Relaxed structures from a DFT study of Pt on Mg's site in MgZnO2 (Pmc21)

They can include metastable forms and reference structures, such as a clean host or a free molecule. Learned potentials proposed many of the starting structures, and made any amorphous part.

A periodic cell (Mg15O32PtZn16, charge -2), relaxed in r2SCAN with forces of up to 0.36 eV/Å left:
64
Lattice="-6.5291 5.614 5.1527 -6.5291 5.614 -5.1527 -6.5291 -5.614 5.1527" pbc="T T T"
O -6.546 4.557 -4.04
Mg -9.767 4.663 -2.567
Mg -6.542 4.691 -2.15
O -8.226 3.725 -1.852
O -4.861 3.718 -1.854
O -9.766 6.51 -1.946
Zn -11.526 9.491 -0.061
Mg -9.875 0.938 0
Mg -6.545 0.935 -0.033
Mg -3.212 0.937 0
Zn -11.459 3.789 0.023
Mg -9.82 6.63 0.001
Zn -8.265 3.694 0.122
Zn -4.821 3.691 0.121
O -6.543 4.631 0.55
O -8.177 1.785 0.572
O -4.912 1.783 0.571
O -13.072 4.792 0.6
O -9.819 4.785 0.629
O -11.447 7.564 0.559
O -11.262 2.035 0.7
Zn -8.226 1.774 2.549
Zn -4.866 1.772 2.548
Zn -11.457 7.529 2.549
Mg -9.85 -0.956 2.586
Mg -6.542 -0.956 2.586
Zn -14.626 1.866 2.591
Zn -11.515 1.863 2.587
Mg -6.545 4.565 2.554
Mg -16.312 4.659 2.58
Mg -13.073 4.686 2.561
Mg -9.834 4.661 2.58
Zn -14.692 7.538 2.553
O -8.24 3.649 3.04
O -4.849 3.649 3.039
O -8.188 -1.81 3.179
O -4.896 -1.812 3.179
O -9.849 0.891 3.207
O -6.545 0.908 3.178
O -14.679 3.793 3.192
O -11.467 3.792 3.188
O -16.295 6.537 3.178
O -9.847 6.539 3.178
O -13.075 6.556 3.152
O -13.07 0.993 3.422
Mg -6.544 1.036 5.14
Zn -8.099 3.873 5.094
Zn -8.15 -1.832 5.175
Mg -9.794 1.011 5.154
Zn -14.715 3.776 5.16
Zn -11.433 3.771 5.155
Mg -13.072 0.995 5.417
O -8.17 1.947 5.715
O -9.793 -0.835 5.781
O -14.76 1.926 5.77
O -11.383 1.922 5.767
O -16.346 4.69 5.773
O -13.072 4.701 5.776
O -9.806 4.69 5.773
O -8.355 -3.581 5.857
Zn -14.784 1.927 7.775
Zn -11.354 1.926 7.77
O -13.07 1.009 7.851
Pt -13.073 0.254 9.846

A periodic cell (Mg39O80PtZn40, charge -1, atomic moments summing to 0.9 μB), relaxed in r2SCAN with forces of up to 0.11 eV/Å left:
160
Lattice="13.0582 0 0 6.5291 5.614 -10.3053 6.5291 11.228 5.1527" pbc="T T T"
Mg 6.528 4.724 -7.716
Mg 9.794 4.666 -7.714
Mg 13.059 4.659 -7.72
Mg 16.332 4.671 -7.718
Zn 8.153 7.475 -7.713
Zn 11.419 7.462 -7.716
Zn 14.719 7.459 -7.719
Mg 9.777 10.243 -7.714
Mg 13.062 10.245 -7.714
Mg 16.343 10.25 -7.697
Mg 19.592 10.257 -7.698
Zn 17.994 7.469 -7.568
O 9.815 6.516 -7.071
O 13.072 6.528 -7.109
O 16.321 6.519 -7.052
O 11.424 9.353 -7.13
O 14.7 9.35 -7.129
O 17.968 9.381 -7.057
O 21.21 9.376 -7.068
O 13.063 12.12 -7.121
O 16.341 12.127 -7.096
O 19.59 12.132 -7.085
O 22.837 12.118 -7.097
O 6.561 6.538 -7.001
Zn 14.711 3.776 -5.156
Zn 24.48 15.018 -5.175
Zn 4.905 3.759 -5.129
Zn 8.161 3.766 -5.146
Zn 11.425 3.756 -5.14
Mg 6.548 6.574 -5.055
Mg 9.801 6.574 -5.119
Mg 13.062 6.571 -5.14
Mg 16.327 6.579 -5.097
Zn 8.154 9.362 -5.098
Zn 11.424 9.359 -5.143
Zn 14.689 9.361 -5.141
Zn 17.97 9.385 -5.074
Mg 13.058 12.199 -5.147
Mg 16.324 12.198 -5.119
Mg 19.591 12.174 -5.112
Mg 22.851 12.185 -5.122
Zn 14.657 15.034 -5.136
Zn 17.953 14.961 -5.122
Zn 21.215 14.952 -5.123
O 11.426 13.109 -4.573
O 14.687 13.115 -4.562
O 6.536 4.694 -4.49
O 9.792 4.702 -4.515
O 13.063 4.7 -4.533
O 16.34 4.712 -4.507
O 8.184 7.481 -4.5
O 11.437 7.481 -4.537
O 14.685 7.484 -4.537
O 17.96 7.488 -4.517
O 9.806 10.311 -4.526
O 13.058 10.32 -4.544
O 16.308 10.322 -4.521
O 19.597 10.325 -4.454
O 17.965 13.08 -4.515
O 21.217 13.075 -4.513
O 13.026 15.924 -4.511
O 16.33 15.912 -4.533
O 19.587 15.915 -4.538
O 22.829 15.908 -4.534
Zn 4.92 1.876 -2.559
Zn 8.11 1.89 -2.589
Zn 11.325 1.868 -2.582
Zn 14.852 1.946 -2.601
Mg 13.057 4.645 -2.557
Zn 11.435 7.486 -2.553
Zn 14.678 7.491 -2.554
Mg 9.809 10.277 -2.564
Mg 13.056 10.285 -2.574
Mg 16.312 10.285 -2.555
Zn 11.438 13.133 -2.588
Zn 14.69 13.125 -2.574
Mg 6.528 4.659 -2.524
Mg 9.785 4.664 -2.547
Mg 16.339 4.684 -2.539
Zn 8.181 7.483 -2.523
Zn 17.96 7.494 -2.532
Mg 19.597 10.298 -2.474
Zn 17.989 13.085 -2.509
Zn 21.21 13.09 -2.506
O 4.898 3.754 -1.954
O 8.159 3.757 -1.955
O 11.411 3.76 -1.968
O 14.709 3.788 -1.974
O 16.318 6.555 -1.95
O 8.188 9.368 -1.965
O 11.437 9.369 -1.968
O 14.68 9.376 -1.973
O 17.94 9.377 -1.975
O 9.824 12.148 -1.978
O 13.059 12.155 -1.977
O 16.314 12.157 -1.963
O 11.437 15.002 -1.963
O 14.681 15.002 -1.979
O 17.957 14.985 -1.973
O 21.226 14.996 -1.987
O 6.535 6.537 -1.94
O 9.811 6.53 -1.934
O 13.059 6.524 -1.95
O 19.598 12.158 -1.839
Pt 12.632 0.992 -0.601
Mg 6.563 0.943 0.013
Mg 9.843 0.922 -0.028
Mg 3.283 0.951 0.025
Zn 4.882 3.726 0.046
Zn 8.189 3.72 0.04
Zn 11.474 3.681 0.034
Zn 14.68 3.707 0.034
Mg 9.818 6.538 0.035
Mg 6.539 6.55 0.035
Mg 13.061 6.558 0.021
Mg 16.318 6.566 0.02
Zn 8.2 9.331 0.016
Zn 17.93 9.333 0.009
Zn 11.435 9.353 0.023
Zn 14.679 9.353 0.017
Mg 9.838 12.182 -0.012
Mg 13.062 12.186 -0.006
Mg 16.308 12.185 0.009
Mg 19.62 12.178 0.208
O 21.311 13.137 0.542
O 4.948 1.843 0.607
O 8.201 1.834 0.6
O 3.277 4.719 0.624
O 6.544 4.674 0.62
O 9.826 4.67 0.634
O 13.059 4.703 0.637
O 8.185 7.444 0.611
O 11.436 7.473 0.614
O 14.688 7.475 0.607
O 17.957 7.451 0.597
O 19.591 10.217 0.551
O 9.809 10.314 0.624
O 13.059 10.319 0.621
O 16.311 10.307 0.605
O 11.451 13.099 0.601
O 14.677 13.106 0.574
O 17.918 13.107 0.596
O 1.824 1.95 0.702
O 11.35 1.869 0.81
Mg 6.525 10.154 2.527
Zn 4.881 7.429 2.587
Zn 8.18 7.45 2.606
Zn 11.439 7.473 2.606
Zn 14.689 7.462 2.599
Mg 9.79 10.269 2.604
Mg 13.054 10.264 2.596
Mg 16.306 10.252 2.581
O 19.772 12.083 2.609
O 17.93 9.31 3.135
O 16.214 12.126 3.14
O 8.17 9.33 3.176
O 14.678 9.342 3.184
O 11.425 9.352 3.186
O 9.85 12.134 3.202
O 13.053 12.132 3.196

A periodic cell (Mg15O32PtZn16, charge -1, atomic moments summing to 0.9 μB), relaxed in r2SCAN with forces of up to 0.35 eV/Å left:
64
Lattice="-6.5291 5.614 5.1527 -6.5291 5.614 -5.1527 -6.5291 -5.614 5.1527" pbc="T T T"
Mg -9.789 4.664 -2.566
Mg -6.494 4.693 -2.63
O -8.13 3.786 -2.003
O -4.882 3.769 -1.982
O -9.753 6.541 -1.972
Zn -11.237 9.295 -0.085
Mg -3.297 0.92 -0.029
Mg -9.784 0.962 -0.012
Mg -6.535 0.959 -0.034
Zn -8.148 3.746 -0.002
Zn -11.434 3.752 0.009
Zn -4.888 3.751 0.009
Mg -9.749 6.561 0
O -8.138 1.862 0.567
O -4.92 1.856 0.557
O -11.263 1.967 0.631
O -9.762 4.712 0.586
O -13.035 4.793 0.593
O -11.371 7.454 0.575
O -12.886 10.022 0.552
O -6.524 4.669 0.65
Zn -4.859 1.835 2.534
Zn -11.443 1.868 2.531
Zn -8.174 1.859 2.55
Mg -9.803 4.65 2.549
Mg -9.793 -0.93 2.569
Mg -6.51 -0.932 2.56
Zn -14.63 1.874 2.573
Mg -6.514 4.608 2.632
Mg -13.045 4.685 2.558
Zn -14.688 7.523 2.554
Zn -11.427 7.513 2.559
O -8.149 -1.83 3.13
O -8.184 3.729 3.142
O -4.83 3.72 3.101
O -9.826 6.528 3.15
O -4.899 -1.842 3.174
O -9.79 0.929 3.194
O -6.516 0.941 3.167
O -14.664 3.77 3.168
O -11.438 3.764 3.172
O -16.29 6.538 3.17
O -13.062 6.557 3.152
O -13.03 0.923 3.27
Zn -8.153 -1.638 5.089
Mg -6.518 1.047 5.136
Zn -8.219 3.836 5.132
Mg -13.052 0.93 5.232
Mg -9.825 1.039 5.155
Zn -14.656 3.73 5.155
Zn -11.485 3.713 5.151
Pt -7.178 -4.926 5.375
O -9.83 -0.819 5.732
O -8.175 1.917 5.722
O -8.469 -3.397 5.771
O -14.676 1.869 5.782
O -11.455 1.872 5.819
O -16.257 4.709 5.756
O -13.068 4.722 5.752
O -9.91 4.666 5.784
Mg -9.758 -0.938 7.686
Zn -14.688 1.864 7.798
Zn -11.441 1.863 7.838
O -13.063 0.87 8.315

A periodic cell (Mg39O80PtZn40, charge +1, atomic moments summing to 2.7 μB), relaxed in r2SCAN:
160
Lattice="13.0582 0 0 6.5291 5.614 -10.3053 6.5291 11.228 5.1527" pbc="T T T"
Mg 6.528 4.622 -7.651
Mg 9.796 4.65 -7.718
Mg 16.318 4.648 -7.719
Mg 13.057 4.656 -7.731
Zn 11.43 7.488 -7.725
Zn 14.681 7.487 -7.724
Zn 17.938 7.494 -7.652
Mg 9.799 10.278 -7.726
Mg 13.058 10.27 -7.731
Mg 16.316 10.277 -7.726
Mg 19.586 10.289 -7.718
Zn 8.176 7.498 -7.65
O 6.529 6.522 -7.143
O 9.797 6.525 -7.124
O 13.056 6.528 -7.13
O 16.317 6.523 -7.125
O 11.425 9.367 -7.141
O 14.69 9.366 -7.141
O 17.956 9.376 -7.141
O 21.217 9.378 -7.14
O 13.055 12.143 -7.121
O 16.316 12.147 -7.122
O 22.851 12.147 -7.121
O 19.583 12.156 -7.124
Zn 11.431 3.749 -5.166
Zn 14.689 3.748 -5.167
Mg 13.057 6.569 -5.158
Mg 13.058 12.166 -5.15
Mg 19.586 12.187 -5.151
Zn 14.759 14.909 -5.167
Zn 24.408 14.906 -5.168
Zn 4.883 3.731 -5.135
Zn 8.174 3.73 -5.134
Mg 6.528 6.558 -5.146
Mg 9.801 6.562 -5.146
Mg 16.313 6.563 -5.146
Zn 8.156 9.358 -5.141
Zn 11.424 9.352 -5.148
Zn 14.685 9.352 -5.148
Zn 17.951 9.358 -5.142
Mg 16.33 12.165 -5.15
Mg 22.842 12.164 -5.149
Zn 17.96 14.967 -5.148
Zn 21.209 14.967 -5.149
O 6.529 4.683 -4.565
O 13.059 4.694 -4.557
O 8.16 7.466 -4.582
O 11.427 7.469 -4.565
O 14.687 7.469 -4.566
O 17.954 7.466 -4.582
O 19.584 10.311 -4.558
O 11.421 13.061 -4.556
O 14.694 13.063 -4.556
O 17.951 13.089 -4.566
O 21.221 13.089 -4.566
O 9.8 4.69 -4.548
O 16.316 4.691 -4.547
O 9.79 10.297 -4.55
O 13.055 10.3 -4.546
O 16.32 10.298 -4.55
O 13.054 15.764 -4.498
O 16.315 15.927 -4.541
O 19.586 15.926 -4.55
O 22.855 15.925 -4.541
Zn 4.906 1.865 -2.575
Zn 8.158 1.865 -2.574
Zn 11.379 1.897 -2.61
Zn 14.74 1.897 -2.614
Mg 6.529 4.647 -2.585
Mg 9.79 4.663 -2.58
Mg 13.058 4.666 -2.592
Mg 16.326 4.664 -2.579
Zn 8.157 7.478 -2.586
Zn 11.424 7.485 -2.577
Zn 14.684 7.485 -2.577
Zn 17.954 7.478 -2.587
Mg 9.796 10.261 -2.579
Mg 13.059 10.263 -2.574
Mg 16.322 10.261 -2.578
Mg 19.587 10.268 -2.585
Zn 11.429 13.077 -2.562
Zn 14.697 13.078 -2.563
Zn 17.959 13.089 -2.576
Zn 21.225 13.088 -2.576
O 4.893 3.747 -1.993
O 8.165 3.747 -1.992
O 11.43 3.754 -1.989
O 14.687 3.753 -1.989
O 6.527 6.521 -1.989
O 9.791 6.53 -1.977
O 13.055 6.527 -1.97
O 16.32 6.531 -1.977
O 8.159 9.358 -2.002
O 11.427 9.362 -1.984
O 14.691 9.362 -1.985
O 17.958 9.358 -2.002
O 9.793 12.133 -1.977
O 13.062 12.136 -1.967
O 16.331 12.133 -1.978
O 19.591 12.139 -1.983
O 11.412 14.963 -1.976
O 14.702 14.964 -1.976
O 17.957 14.974 -1.997
O 21.215 14.974 -1.997
Mg 3.306 0.939 -0.012
Mg 9.758 0.938 -0.011
Pt 13.068 0.899 0.049
Mg 6.531 0.956 0.003
Zn 8.158 3.75 -0.002
Zn 4.908 3.75 -0.003
Zn 11.424 3.829 -0.018
Zn 14.701 3.831 -0.018
Mg 6.531 6.573 -0.013
Mg 9.79 6.587 -0.004
Mg 13.059 6.592 0.001
Mg 16.329 6.588 -0.005
Zn 8.168 9.36 -0.017
Zn 11.432 9.359 0.004
Zn 14.695 9.359 0.003
Zn 17.959 9.36 -0.017
Mg 9.798 12.175 -0.011
Mg 13.062 12.175 0.005
Mg 16.326 12.176 -0.011
Mg 19.59 12.182 -0.018
O 1.716 1.937 0.628
O 4.903 1.867 0.588
O 8.16 1.866 0.589
O 11.352 1.932 0.625
O 3.278 4.711 0.604
O 6.532 4.703 0.6
O 9.788 4.709 0.603
O 13.062 4.709 0.609
O 8.157 7.483 0.584
O 11.423 7.477 0.593
O 14.695 7.478 0.593
O 17.963 7.482 0.584
O 9.793 10.308 0.598
O 13.063 10.305 0.61
O 16.332 10.308 0.598
O 19.592 10.312 0.59
O 11.425 13.076 0.593
O 14.698 13.076 0.593
O 17.959 13.089 0.575
O 21.222 13.088 0.573
Mg 6.528 10.228 2.545
Zn 4.895 7.467 2.569
Zn 8.155 7.469 2.569
Zn 11.417 7.488 2.582
Zn 14.69 7.487 2.583
Mg 9.793 10.268 2.564
Mg 13.058 10.268 2.581
Mg 16.323 10.266 2.563
O 19.588 12.152 3.084
O 8.159 9.364 3.168
O 11.419 9.372 3.17
O 14.696 9.372 3.17
O 17.955 9.363 3.168
O 9.787 12.141 3.181
O 13.06 12.142 3.185
O 16.332 12.139 3.182

A periodic cell (Mg15O32PtZn16, charge +3, net moment 1 μB), relaxed in HSE06 with forces of up to 0.10 eV/Å left:
64
Lattice="-6.5291 5.614 5.1527 -6.5291 5.614 -5.1527 -6.5291 -5.614 5.1527" pbc="T T T"
Mg -6.527 4.481 -2.589
Mg -9.777 4.664 -2.574
O -8.171 3.742 -1.967
O -4.883 3.742 -1.968
O -9.761 6.537 -1.96
Zn -11.453 3.939 -0.082
Zn -11.236 9.241 -0.096
Mg -9.745 0.941 -0.049
Mg -3.306 0.937 -0.049
Mg -6.526 0.989 -0.005
Zn -8.161 3.739 0.021
Zn -4.892 3.738 0.02
Mg -13.055 6.618 0.013
Mg -9.769 6.556 0.03
Pt -13.054 0.833 0.346
O -11.524 1.958 0.505
O -13.064 10.174 0.494
O -8.181 1.867 0.594
O -4.87 1.866 0.593
O -13.055 4.742 0.627
O -9.803 4.678 0.594
O -6.526 4.712 0.641
O -11.4 7.47 0.606
O -13.051 0.864 2.41
Mg -6.526 -0.915 2.537
Mg -9.805 -0.951 2.579
Zn -8.149 1.839 2.566
Zn -4.902 1.839 2.566
Zn -14.776 1.941 2.635
Zn -11.329 1.944 2.634
Mg -6.527 4.601 2.642
Mg -13.055 4.692 2.605
Mg -9.803 4.664 2.557
Zn -14.695 7.471 2.593
Zn -11.415 7.47 2.594
O -8.145 -1.842 3.136
O -4.908 -1.841 3.136
O -8.189 3.73 3.137
O -4.865 3.73 3.138
O -9.818 0.922 3.194
O -6.525 0.93 3.196
O -14.679 3.754 3.19
O -11.432 3.756 3.191
O -16.34 6.526 3.165
O -9.769 6.527 3.165
O -13.055 6.561 3.181
Zn -8.128 -1.676 5.071
Zn -8.351 3.624 5.056
Mg -9.812 0.94 5.184
Zn -14.671 3.779 5.19
Zn -11.442 3.778 5.19
Mg -13.055 0.954 5.36
O -8.053 -3.663 5.657
O -9.778 -0.939 5.747
O -13.057 4.729 5.735
O -14.668 1.874 5.78
O -11.442 1.873 5.779
O -8.182 1.855 5.759
O -16.339 4.723 5.759
O -9.775 4.72 5.759
Mg -9.779 -0.951 7.71
Zn -14.708 1.898 7.79
Zn -11.399 1.899 7.789
O -13.052 0.868 8.626

A periodic cell (Mg15O32PtZn16, charge +2, net moment 2 μB), relaxed in HSE06 with forces of up to 0.12 eV/Å left:
64
Lattice="-6.5291 5.614 5.1527 -6.5291 5.614 -5.1527 -6.5291 -5.614 5.1527" pbc="T T T"
Mg -6.528 4.521 -2.622
Mg -9.78 4.665 -2.571
O -8.159 3.754 -1.967
O -4.895 3.754 -1.969
O -9.783 6.533 -1.947
Zn -11.428 3.878 -0.063
Zn -11.306 9.281 -0.068
Mg -9.721 0.928 -0.049
Mg -3.33 0.926 -0.047
Mg -6.526 0.97 -0.008
Zn -8.156 3.743 0.024
Zn -4.899 3.741 0.024
Mg -13.056 6.587 0.016
Mg -9.778 6.569 0.033
Pt -13.039 0.909 0.35
O -11.333 1.95 0.536
O -13.071 10.15 0.517
O -8.155 1.866 0.593
O -4.898 1.865 0.594
O -13.058 4.703 0.617
O -9.789 4.696 0.597
O -6.526 4.734 0.639
O -11.413 7.47 0.603
O -13.045 0.91 2.435
Mg -9.803 -0.951 2.582
Mg -6.528 -0.928 2.554
Zn -4.909 1.849 2.572
Zn -14.812 1.941 2.576
Zn -11.289 1.947 2.588
Zn -8.139 1.85 2.571
Mg -6.526 4.645 2.648
Mg -13.057 4.672 2.594
Mg -9.799 4.665 2.559
Zn -14.686 7.482 2.585
Zn -11.422 7.481 2.586
O -8.152 -1.849 3.139
O -4.902 -1.847 3.136
O -8.179 3.743 3.135
O -4.876 3.741 3.14
O -9.792 0.917 3.205
O -6.525 0.921 3.199
O -14.685 3.752 3.19
O -11.426 3.758 3.19
O -16.324 6.527 3.155
O -13.055 6.544 3.175
O -9.782 6.528 3.156
Zn -8.157 -1.751 5.095
Zn -8.292 3.664 5.08
Mg -9.801 0.949 5.186
Zn -14.678 3.759 5.186
Zn -11.441 3.761 5.187
Mg -13.055 0.961 5.265
O -8.247 -3.68 5.69
O -13.06 4.714 5.744
O -9.795 -0.923 5.752
O -14.659 1.86 5.777
O -11.449 1.859 5.77
O -8.17 1.856 5.755
O -16.328 4.704 5.761
O -9.792 4.703 5.762
Mg -9.784 -0.953 7.715
Zn -14.697 1.886 7.794
Zn -11.404 1.889 7.786
O -13.043 0.914 8.626

A periodic cell (Mg15O32PtZn16, charge +1, net moment 3 μB), relaxed in HSE06:
64
Lattice="-6.5291 5.614 5.1527 -6.5291 5.614 -5.1527 -6.5291 -5.614 5.1527" pbc="T T T"
Mg -9.791 4.663 -2.562
Mg -6.529 4.644 -2.489
O -8.172 3.744 -1.972
O -4.885 3.745 -1.973
O -9.795 6.532 -1.96
Pt -13.055 0.915 0.012
Mg -9.753 0.939 0.004
Mg -3.302 0.939 0.004
Mg -6.528 0.962 0.018
Zn -8.168 3.736 0.011
Zn -4.888 3.736 0.01
Zn -11.421 3.812 0
Mg -13.057 6.574 0.017
Mg -9.79 6.561 0.011
Zn -11.362 9.307 -0.003
O -11.361 1.912 0.64
O -8.157 1.864 0.611
O -4.899 1.864 0.611
O -13.057 4.698 0.62
O -9.785 4.697 0.62
O -6.528 4.693 0.587
O -11.418 7.458 0.61
O -13.058 10.193 0.659
Mg -6.528 4.611 2.547
Mg -9.795 -0.951 2.59
Mg -6.528 -0.949 2.587
Zn -8.155 1.861 2.593
Zn -4.901 1.861 2.593
Mg -16.327 4.661 2.589
Mg -13.058 4.67 2.595
Mg -9.788 4.662 2.589
Zn -14.684 7.478 2.596
Zn -11.431 7.478 2.596
Zn -14.699 1.882 2.665
Zn -11.415 1.883 2.668
O -8.159 -1.86 3.179
O -4.897 -1.86 3.18
O -13.057 0.922 3.186
O -9.79 0.918 3.193
O -6.528 0.918 3.199
O -14.691 3.765 3.179
O -11.423 3.766 3.179
O -8.157 3.752 3.181
O -4.9 3.752 3.181
O -16.328 6.533 3.195
O -13.057 6.537 3.199
O -9.786 6.533 3.195
Zn -8.224 3.693 5.149
Zn -8.165 -1.803 5.152
Mg -9.795 0.947 5.164
Mg -13.057 0.959 5.172
Zn -14.679 3.762 5.164
Zn -11.436 3.762 5.164
O -14.692 1.872 5.734
O -11.422 1.872 5.734
O -8.223 -3.702 5.79
O -9.801 -0.917 5.773
O -8.167 1.844 5.763
O -16.324 4.696 5.771
O -13.058 4.704 5.771
O -9.791 4.697 5.771
Zn -14.749 1.906 7.701
Zn -11.365 1.906 7.701
O -13.057 0.924 8.234

A periodic cell (Mg15O32PtZn16, net moment 2 μB), relaxed in HSE06:
64
Lattice="-6.5291 5.614 5.1527 -6.5291 5.614 -5.1527 -6.5291 -5.614 5.1527" pbc="T T T"
Mg -9.795 4.687 -2.564
Mg -6.543 4.635 -2.377
O -9.783 6.559 -1.978
O -8.211 3.745 -1.924
O -4.875 3.744 -1.922
Pt -13.075 0.551 0.022
Mg -9.832 0.964 0.003
Mg -6.544 0.978 0.006
Mg -3.255 0.964 0.003
Zn -11.466 3.79 -0.007
Mg -13.072 6.596 0.015
Mg -9.782 6.561 -0.003
Zn -11.364 9.302 -0.006
Zn -8.2 3.736 0.054
Zn -4.886 3.735 0.056
O -11.443 1.926 0.578
O -8.188 1.853 0.61
O -4.899 1.852 0.611
O -13.072 4.736 0.62
O -9.813 4.705 0.624
O -6.543 4.704 0.6
O -11.408 7.442 0.595
O -13.071 9.921 0.844
Mg -9.822 -0.927 2.588
Mg -6.544 -0.919 2.573
Zn -14.667 1.884 2.568
Zn -11.479 1.885 2.569
Zn -8.185 1.874 2.592
Zn -4.903 1.875 2.592
Mg -16.33 4.678 2.589
Mg -13.073 4.687 2.587
Mg -9.815 4.678 2.588
Mg -6.543 4.705 2.581
Zn -14.707 7.5 2.58
Zn -11.437 7.501 2.581
O -8.18 -1.801 3.164
O -4.907 -1.801 3.165
O -13.073 0.928 3.242
O -9.834 0.945 3.175
O -6.544 0.949 3.193
O -14.699 3.768 3.171
O -11.446 3.769 3.171
O -8.17 3.772 3.171
O -4.916 3.772 3.171
O -16.336 6.547 3.19
O -9.807 6.547 3.189
O -13.072 6.56 3.186
Zn -8.15 -1.822 5.144
Mg -9.835 0.948 5.15
Zn -8.25 3.688 5.147
Mg -13.073 0.993 5.214
Zn -14.697 3.766 5.155
Zn -11.449 3.765 5.155
O -8.176 -3.685 5.73
O -8.207 1.828 5.747
O -9.803 -0.908 5.778
O -14.717 1.894 5.752
O -11.429 1.894 5.752
O -16.337 4.708 5.766
O -13.073 4.721 5.755
O -9.808 4.706 5.766
Zn -14.747 1.938 7.743
Zn -11.397 1.937 7.743
O -13.072 1.03 8.211

A periodic cell (Mg15O32PtZn16, charge -1, net moment 1 μB), relaxed in HSE06 with forces of up to 0.11 eV/Å left:
64
Lattice="-6.5291 5.614 5.1527 -6.5291 5.614 -5.1527 -6.5291 -5.614 5.1527" pbc="T T T"
Mg -9.759 4.674 -2.591
Mg -6.494 4.702 -2.458
O -8.151 3.752 -1.99
O -4.842 3.752 -1.967
O -9.762 6.537 -1.991
Zn -11.257 9.265 -0.056
Mg -9.887 0.966 0.015
Mg -6.539 0.978 -0.017
Mg -3.221 0.992 -0.007
Zn -11.457 3.718 0.015
Zn -8.166 3.714 -0.007
Zn -4.858 3.739 0.01
Mg -9.754 6.524 -0.023
Pt -13.465 0.614 0.461
O -8.202 1.83 0.57
O -4.889 1.846 0.569
O -11.52 1.867 0.642
O -6.524 4.578 0.59
O -9.787 4.664 0.6
O -13.028 4.771 0.59
O -11.364 7.412 0.579
O -12.898 9.921 0.704
Zn -8.159 1.871 2.548
Zn -4.853 1.863 2.542
Mg -9.78 -0.934 2.553
Mg -6.492 -0.93 2.559
Zn -11.494 1.863 2.636
Mg -6.504 4.644 2.586
Mg -16.29 4.693 2.556
Mg -13.036 4.698 2.554
Mg -9.766 4.674 2.57
Zn -14.684 7.496 2.56
Zn -11.403 7.504 2.559
Zn -14.6 1.866 2.657
O -8.136 -1.806 3.136
O -9.791 0.935 3.141
O -4.843 3.744 3.131
O -11.412 3.788 3.135
O -4.867 -1.823 3.178
O -6.508 0.948 3.155
O -8.147 3.741 3.165
O -14.657 3.797 3.158
O -9.78 6.546 3.178
O -16.311 6.556 3.198
O -13.044 6.565 3.166
O -13.025 0.936 3.455
Zn -8.139 -1.701 5.107
Mg -9.789 0.999 5.105
Mg -6.498 1.009 5.129
Zn -8.153 3.738 5.149
Zn -14.651 3.769 5.137
Zn -11.408 3.792 5.116
Mg -13.034 0.963 5.492
O -9.806 -0.841 5.747
O -8.153 1.85 5.726
O -14.758 1.925 5.718
O -11.329 1.959 5.712
O -16.287 4.716 5.744
O -13.03 4.731 5.746
O -9.771 4.722 5.745
O -8.296 -3.469 5.794
O -13.028 0.943 7.697
Zn -14.688 1.906 7.744
Zn -11.38 1.918 7.722

A periodic cell (Mg15O32PtZn16, charge -2), relaxed in HSE06 with forces of up to 0.11 eV/Å left:
64
Lattice="-6.5291 5.614 5.1527 -6.5291 5.614 -5.1527 -6.5291 -5.614 5.1527" pbc="T T T"
Mg -9.756 4.681 -2.602
Mg -6.508 4.726 -2.495
O -8.152 3.752 -1.973
O -4.852 3.758 -1.968
O -9.769 6.541 -1.977
Zn -11.265 9.31 -0.057
Mg -3.233 0.916 -0.004
Mg -9.795 0.973 0.002
Mg -6.507 0.959 -0.035
Zn -8.156 3.72 0.01
Zn -4.847 3.734 0.01
Zn -11.414 3.754 0.021
Mg -9.748 6.557 -0.017
Pt -0.664 0.54 0.474
O -8.124 1.833 0.569
O -4.884 1.838 0.562
O -6.508 4.57 0.621
O -9.743 4.722 0.605
O -13.024 4.798 0.574
O -11.362 7.44 0.573
O -11.235 1.993 0.679
O -12.881 9.937 0.705
Zn -8.163 1.867 2.546
Zn -4.846 1.862 2.532
Mg -13.045 4.686 2.534
Zn -14.675 7.512 2.543
Mg -9.781 -0.934 2.552
Mg -6.489 -0.931 2.556
Zn -14.582 1.816 2.61
Zn -11.487 1.844 2.573
Mg -6.516 4.639 2.621
Mg -9.786 4.657 2.566
Zn -11.406 7.514 2.552
O -8.134 -1.81 3.126
O -4.837 3.744 3.124
O -14.654 3.766 3.144
O -11.438 3.783 3.133
O -13.045 6.555 3.148
O -4.867 -1.815 3.184
O -9.768 0.919 3.164
O -6.5 0.948 3.155
O -8.167 3.73 3.159
O -16.282 6.539 3.182
O -9.806 6.534 3.167
O -12.99 0.938 3.473
Zn -8.125 -1.699 5.094
Mg -9.786 1.013 5.114
Mg -6.503 1.046 5.124
Zn -14.658 3.744 5.124
Zn -11.488 3.724 5.1
Zn -8.202 3.833 5.166
Mg -13.03 0.94 5.507
O -9.797 -0.831 5.739
O -14.741 1.919 5.747
O -11.342 1.918 5.75
O -8.157 1.894 5.718
O -16.262 4.718 5.741
O -13.068 4.723 5.745
O -8.393 -3.441 5.77
O -9.933 4.658 5.759
Mg -9.75 -0.938 7.693
O -13.022 0.935 7.735
Zn -14.688 1.882 7.791
Zn -11.375 1.914 7.763
